Calculated properties

formula & symmetry & system & theory & remark & isotropic ²⁷Al HFCC [MHz] & ²⁷Al dipolar hyperfine coupling b (A$_{∥}$ = a$_{iso}$ + 2b) [MHz] \\
\hline
α-alumina & R-3c & La$_\text{Al}$–La$_\text{Al}$ center, charge +1, spin 1/2, about C1 symmetry, nucleus: Al with 6 O at 1.81 to 1.97 Å, 1.97 Å from the atom with the most spin & PBEsol on HSE06 geometries & the isotropic part lacks core polarization & -5.82 & 1.67 \\
wurtzite aluminum nitride & P6$_{3}$mc & O$_\text{N}$–Sc$_\text{Al}$ center, charge 0, spin 1/2, about C1 symmetry, nucleus: Al with 4 N at 1.87 to 1.90 Å, 5.28 Å from the atom with the most spin & PBEsol on HSE06 geometries & the isotropic part lacks core polarization & 38.8 & 1.35 \\